Computed values

- Hf3NbN4 in C2/m, +2.4% biaxial strain in the (010) plane: GGA-PBE mean atomic volume 12 Å^3/atom